First-principles data

Q: What does AFQMC on cohesion (with the RPA's size correction) give for zinc-blende AlP (F-43m)?
A: The AFQMC cohesive energy is 4.31 eV per atom and the ratio of the correlation contribution to the total cohesive energy is 37.9 %.
In experiments on AlP (F-43m), the cohesive energy is 198 kcal/mol (zincblende).

Q: What does AFQMC on cohesion (with the RPA's size correction) give for CaMg3O4 (Cmmm)?
A: The AFQMC cohesive energy is 5.18 eV per atom and the ratio of the correlation contribution to the total cohesive energy is 32 %.

Q: What does AFQMC on cohesion (with the RPA's size correction) give for RbKS (F-43m, cubic)?
A: The AFQMC cohesive energy is 2.791 eV per atom and the ratio of the correlation contribution to the total cohesive energy is 37 %.

Task: estimate the AFQMC on cohesion (with the RPA's size correction) result for BaCa2As2 (P-3m1).
Answer: AFQMC cohesive energy 3.586 eV per atom and ratio of the correlation contribution to the total cohesive energy 36 %

Q: What does AFQMC on cohesion (with the RPA's size correction) give for KGe2N3 (Cmc21, orthorhombic)?
A: The AFQMC cohesive energy is 4.19 eV per atom and the ratio of the correlation contribution to the total cohesive energy is 52 %.

Task: estimate the AFQMC on cohesion (with the RPA's size correction) result for Mg2NbN3 (C2/c, monoclinic).
Answer: AFQMC cohesive energy 5.342 eV per atom and ratio of the correlation contribution to the total cohesive energy 46 %

Task: estimate the AFQMC on cohesion (with the RPA's size correction) result for ordered GaSb0.5As0.5 (I-42d, tetragonal).
Answer: AFQMC cohesive energy 3.239 eV per atom and ratio of the correlation contribution to the total cohesive energy 52 %

Task: estimate the AFQMC on cohesion (with the RPA's size correction) result for magnesium sulfate (MgSO4) (Cmcm, orthorhombic).
Answer: AFQMC cohesive energy 4.736 eV per atom and ratio of the correlation contribution to the total cohesive energy 41 %
Experimentally, MgSO4 (phase not stated) has a cohesive energy of 2708.1 kJ/mol, or 4.6779 eV per atom (298 K).

Task: estimate the AFQMC on cohesion (with the RPA's size correction) result for wurtzite aluminum nitride.
Answer: AFQMC cohesive energy 5.84 eV per atom and ratio of the correlation contribution to the total cohesive energy 33.9 %
As measured, AlN (P63mc) has a cohesive energy of 5.76 eV per atom (heats of formation).

Q: What does AFQMC on cohesion (with the RPA's size correction) give for tetragonal barium tungstate?
A: The AFQMC cohesive energy is 6.442 eV per atom and the ratio of the correlation contribution to the total cohesive energy is 43 %.

Q: What does AFQMC on cohesion (with the RPA's size correction) give for RaSrNBr (R-3m, rhombohedral)?
A: The AFQMC cohesive energy is 3.724 eV per atom and the ratio of the correlation contribution to the total cohesive energy is 47 %.

Task: estimate the AFQMC on cohesion (with the RPA's size correction) result for gamma-lithium metaborate.
Answer: AFQMC cohesive energy 5.918 eV per atom and ratio of the correlation contribution to the total cohesive energy 28 %

Q: What does AFQMC on cohesion (with the RPA's size correction) give for MgSn(BO3)2 (R-3)?
A: The AFQMC cohesive energy is 5.922 eV per atom and the ratio of the correlation contribution to the total cohesive energy is 31 %.

Task: estimate the AFQMC on cohesion (with the RPA's size correction) result for half-Heusler LiAlSi.
Answer: AFQMC cohesive energy 3.57 eV per atom and ratio of the correlation contribution to the total cohesive energy 40 %

Task: estimate the AFQMC on cohesion (with the RPA's size correction) result for orthorhombic perovskite barium metaplumbate.
Answer: AFQMC cohesive energy 4.70 eV per atom and ratio of the correlation contribution to the total cohesive energy 49.1 %

Task: estimate the AFQMC on cohesion (with the RPA's size correction) result for LiCaAlN2 (P21/c, monoclinic).
Answer: AFQMC cohesive energy 4.561 eV per atom and ratio of the correlation contribution to the total cohesive energy 41 %

Q: What does AFQMC on cohesion (with the RPA's size correction) give for CaGeF6 (R-3)?
A: The AFQMC cohesive energy is 4.629 eV per atom and the ratio of the correlation contribution to the total cohesive energy is 27 %.

Task: estimate the AFQMC on cohesion (with the RPA's size correction) result for InAsS4 (I-4, tetragonal).
Answer: AFQMC cohesive energy 3.27 eV per atom and ratio of the correlation contribution to the total cohesive energy 53.2 %

Q: What does AFQMC on cohesion (with the RPA's size correction) give for MgAl2SiN4 (I-42m)?
A: The AFQMC cohesive energy is 5.56 eV per atom and the ratio of the correlation contribution to the total cohesive energy is 35.5 %.

Q: What does AFQMC on cohesion (with the RPA's size correction) give for KCdAs (P4/nmm, tetragonal)?
A: The AFQMC cohesive energy is 2.11 eV per atom and the ratio of the correlation contribution to the total cohesive energy is 56.7 %.

Task: estimate the AFQMC on cohesion (with the RPA's size correction) result for BaCdPF (P4/nmm, tetragonal).
Answer: AFQMC cohesive energy 3.839 eV per atom and ratio of the correlation contribution to the total cohesive energy 37 %

Task: estimate the AFQMC on cohesion (with the RPA's size correction) result for SrCu2GeS4 (I-42m).
Answer: AFQMC cohesive energy 4.06 eV per atom and ratio of the correlation contribution to the total cohesive energy 42 %

Q: What does AFQMC on cohesion (with the RPA's size correction) give for chalcopyrite MgSnAs2 (I-42d)?
A: The AFQMC cohesive energy is 3.128 eV per atom and the ratio of the correlation contribution to the total cohesive energy is 49 %.

Task: estimate the AFQMC on cohesion (with the RPA's size correction) result for ordered LiIn0.5Al0.5Te2 (I-4, tetragonal).
Answer: AFQMC cohesive energy 3.19 eV per atom and ratio of the correlation contribution to the total cohesive energy 37.9 %

Q: What does AFQMC on cohesion (with the RPA's size correction) give for SrZn2P2 (P-3m1)?
A: The AFQMC cohesive energy is 3.11 eV per atom and the ratio of the correlation contribution to the total cohesive energy is 47 %.

Task: estimate the AFQMC on cohesion (with the RPA's size correction) result for sodium indate (NaInO2) (R-3m, rhombohedral).
Answer: AFQMC cohesive energy 4.23 eV per atom and ratio of the correlation contribution to the total cohesive energy 43.2 %

Task: estimate the AFQMC on cohesion (with the RPA's size correction) result for Sc2Ti2O7 (C2/m, monoclinic).
Answer: AFQMC cohesive energy 6.83 eV per atom and ratio of the correlation contribution to the total cohesive energy 36 %

Task: estimate the AFQMC on cohesion (with the RPA's size correction) result for spinel magnesium orthogermanate.
Answer: AFQMC cohesive energy 5.25 eV per atom and ratio of the correlation contribution to the total cohesive energy 35 %

Task: estimate the AFQMC on cohesion (with the RPA's size correction) result for ordered Mg0.5Zn0.5O (P3m1, trigonal).
Answer: AFQMC cohesive energy 4.45 eV per atom and ratio of the correlation contribution to the total cohesive energy 34 %

Task: estimate the AFQMC on cohesion (with the RPA's size correction) result for SnO2 (I-42d).
Answer: AFQMC cohesive energy 4.471 eV per atom and ratio of the correlation contribution to the total cohesive energy 47 %
Experimentally, SnO2 (P42/mnm) has a cohesive energy of 1381.1 kJ/mol (atomisation enthalpy at 298 K).

Task: estimate the AFQMC on cohesion (with the RPA's size correction) result for Na3AsS4 (I-43m).
Answer: AFQMC cohesive energy 3.26 eV per atom and ratio of the correlation contribution to the total cohesive energy 43 %

Task: estimate the AFQMC on cohesion (with the RPA's size correction) result for ZnInPS (R3m).
Answer: AFQMC cohesive energy 3.25 eV per atom and ratio of the correlation contribution to the total cohesive energy 43.1 %